Computed values

| Compound | Case | Functional | Remark | Result |
|---|---|---|---|---|
| Co(0001) surface under thermal ALD of Co with CoH(PF3)4, O2 and CH3OH supplied in turn | doses: 10 Pa for 2 s then 100 Pa for 10 s then 100 Pa for 10 s, with 5 s purges | a mean-field microkinetic model on r2SCAN+rVV10//rev-vdW-DF2 (worse than guessing on published processes) | this model missed its lab check; no growth of Co, with solid Co3O4 favoured; that may be false, as this functional puts deposition too far uphill | net Co atom uptake per ALD cycle at 100 °C 0.00 atoms/nm² |
| thermal ALD of CoSi2 on Si-terminated CoSi2(111) from Co(CO)3(NO), then SiH3Cl | doses: 10 Pa for 2 s then 100 Pa for 10 s, with 5 s purges | a mean-field microkinetic model on r2SCAN+rVV10//rev-vdW-DF2 (worse than guessing on published processes) | this model missed its lab check; the model has no sink for the precursor's carbon, so any that stays limits growth; saturation is unsure, as dense layers rebuild the surface; no growth of CoSi2, with solid Si3N4 favoured; that may be false, as this functional puts deposition too far uphill; not yet steady | net Co atom uptake per ALD cycle at 200 °C 0.00 atoms/nm²; net Si atom uptake per ALD cycle at 200 °C 0.00 atoms/nm² |